Simulation summary

Q: What does LDA give for ScTeH in No. 187?
A: The compression modulus is 91 GPa.

Task: estimate the r2SCAN result for ordered CsAgSe0.5Te0.5 in No. 99.
Answer: ρ_calc 5.708 g/cm^3, ⟨dNN⟩ 3.148 angstrom, a-axis lattice constant 4.886 angstrom, lattice constant c 8.384 angstrom and mean distance between the silver site and the 4 closest atoms 2.885 angstrom

Task: estimate the r2SCAN result for Na4AuIBrCl in No. 10 (+0.8% strain applied along the [001] axis).
Answer: strain energy Es 0.152 meV per atom and longitudinal stress in uniaxial tension (+) or compression (−) 0.226 GPa

Task: estimate the HSE06 result for ordered Pt4NiZn0.5Hg0.5 in No. 139.
Answer: N(E) within ~0.4 eV of EF 0.401 states/eV per atom, spin polarization ratio near the Fermi energy -13.66 %, maximum local spin moment 1.359 μB and formation energy referenced to the P4/mmm phases of Pt4NiZn and Pt4NiHg 9.599 meV per atom

Task: estimate the GFN1-xTB (tight binding) result for Ge3C in No. 186 (remark: without LO-TO splitting).
Answer: maximum zone-center phonon frequency (no LO-TO splitting) 519 1/cm

Q: What does SOGGA11 give for Sn2TaNbO7 in No. 8?
A: The hole effective mass mh* harmonically averaged over directions is 0.817 mₑ.

Q: What does r2SCAN give for CaInPd2 in No. 123?
A: The V/N is 19.0 Å^3/atom.

Task: estimate the LDA result for ZnAlSbTe in R3m.
Answer: me* 0.09 mₑ

Q: What does WC give for ordered Mg2.5Cd0.5Pt2Au in No. 139?
A: The N(E) within ~0.4 eV of EF is 0.261 states/eV per atom.

Experimentally, CdAg (Pm-3m) has a formation enthalpy of -10.9 kJ/mol (298 K).
Q: What does HSE06 give for CdAg in R-3m (remark: doubtful: it includes the strain energy of another functional's geometry)?
A: The formation energy per atom is -0.06 eV per atom.

Q: What does HSE06 give for ordered In0.6Ga0.2Al0.2Sb in No. 160 (remark: doubtful)?
A: The calculated lowest direct bandgap is 0.252 eV.

Q: What does r2SCAN give for Zn2TeS in Pmc21?
A: The V/N is 23.8 Å^3/atom.

Q: What does MACE-MPA-0+D3(BJ) (machine-learned potential) give for LaYMo2N6 in No. 6 (+2.4% strain applied along the [001] axis)?
A: The strain energy Es is 2.208 meV per atom and the longitudinal stress in uniaxial tension (+) or compression (−) is 1.832 GPa.

Q: What does PBEsol give for RbLi2BiBr3Cl3 in No. 1?
A: The V/N is 31.4 Å^3/atom.

Q: What does vdW-DF2 give for YTi2N3 in No. 164?
A: The elastic modulus C33 is 393.1 GPa, the elastic modulus C44 is 141.7 GPa, the ν (Hill average) is 0.230, the longitudinal wave velocity of the polycrystalline aggregate is 8.357 km/s, the transverse wave speed cT in a polycrystalline solid is 4.951 km/s and the ΘD (elastic) is 719.4 K.

Task: estimate the LDA result for Zr2SnS2Se4 in P3m1 (-1.2% uniaxial strain along [11-20]).
Answer: strain energy Es 1.269 meV per atom and longitudinal stress in uniaxial tension (+) or compression (−) -1.371 GPa

Q: What does HSE06 give for CaSrSb2As2 in Pm (on the lattice of BaSrSb2As2) (remark: doubtful)?
A: The N(E) within ~0.2 eV of EF is 0.271 states/eV per atom.

Task: estimate the PET-MAD-S 1.6 (machine-learned potential) result for RbBrF2 in No. 166.
Answer: V/N 27.0 Å^3/atom

Task: estimate the r2SCAN result for Sr2CoAuP2 in No. 187.
Answer: formation energy per atom -0.82 eV per atom

Q: What does r2SCAN give for Ba2CaSnTe4 in P2/m?
A: The calculated lowest direct bandgap is 2.107 eV.

Q: What does rev-vdW-DF2 give for ordered Sr0.75Ca1.25As in No. 5 ([010]–[001] shear strain: +2.25%)?
A: The calculated energy band gap is 0.00 eV.

Task: estimate the HSE06 result for Li2RuIn in F-43m.
Answer: formation energy per atom -0.02 eV per atom

Task: estimate the PBEsol+U result for Gd2BiO2 in I4/mmm (-0.5% uniaxial strain along [001]).
Answer: calculated energy band gap 0.00 eV

Task: estimate the HSE06 result for AlIn3NP3 in No. 8 ([100]–[010] shear strain: +2.4%).
Answer: calculated lowest direct bandgap 0.486 eV

Task: estimate the PBEsol result for ordered BeMgSe0.5Te1.5 in No. 160.
Answer: ΘD (elastic) 236.5 K

Q: What does HSE06 give for LaPbSOCl in No. 6?
A: The calculated energy band gap is 3.23 eV.

Q: What does LDA give for CdLaPt2Al2 in P-3m1?
A: The V/N is 19.0 Å^3/atom.

Q: What does PBEsol give for LaInO in No. 129?
A: The formation energy per atom is -2.12 eV per atom.

Task: estimate the BEEF-vdW result for TaPt in No. 63 ((010) in-plane biaxial strain of -3%).
Answer: V/N 16.5 Å^3/atom

Task: estimate the r2SCAN result for CsK2Au3Br6 in C2/m (remark: doubtful: two programs disagree under PBEsol).
Answer: lattice constant c 8.219 angstrom

Task: estimate the PBEsol result for Pd4Se in No. 114 (uniaxial [001] strain of +3.6%, laterally clamped).
Answer: lowest ω_opt(Γ) (< 0 if imaginary) 66.29 1/cm

Q: What does r2SCAN+SOC give for BaMg2Cu2 in No. 139 (+1.5% strain applied along the [001] axis)?
A: The calculated energy band gap is 0.00 eV.